compound & symmetry & case & theory & lattice strain perpendicular to the (110) planes [%] \\
\hline
BaPt2P & I4_1/amd & biaxially strained by +3% in the (110) plane & r²SCAN & -4.167 \\